When 1L-PbSe in the SnS-type phase (initialized with a polar distortion and relaxed) is calculated with r2SCAN+rVV10 (remark: not checked against measurements; it has no polar well), the smallest Pb-Se separation for Pb atoms having 5 neighbors is 2.79 Å and the largest Pb-Se separation within the 5-atom coordination shell of Pb is 3.09 Å.